DFT results

PBEsol predicts that Au$_{2}$TlRbI$_{4}$ (space group I222) has an elastic-constant Debye temperature T$_{D}$ of 68.11 K.

r2SCAN gives BaSiF6 (space group R-3m) (+3% uniaxial strain along [0001]) a softest optical mode frequency at q = 0 (negative if unstable) of -29.11 cm-1.